Simulation summary

Q: What does HSE06 ΔSCF on r²SCAN+rVV10 geometries give for a surface As atom (bonded to H, 2 Ga and In; 0.6 Å below the adsorbate-free surface's top heavy atom) beside reacted HBr (split into Br (on In) and H (on As)) on bare In0.5Ga0.5As(110) surface (θ = 0.69 nm⁻²) (remark: its lab check passed, but had no case like this; the alloy is an ordered stand-in; its calibration, in a metal, may not carry over; other products may be lower)?
A: The As 3d5/2 core ionization energy (relative to the vacuum level of the surface with no adsorbate, calibrated using one experimental peak) is 46.26 eV.

Q: What does PBEsol ΔSCF on r²SCAN+rVV10 geometries give for an As atom (bonded to 3 C, and to Cu of the surface) of intact adsorbed AsMe3 on bare Cu(111) (coverage 1.14 per nm²) (remark: its lab check passed, but had no case like this; its calibration, in a metal, may not carry over)?
A: The BE(As 3d5/2) relative to the Fermi edge with single-line experimental calibration is 42.40 eV.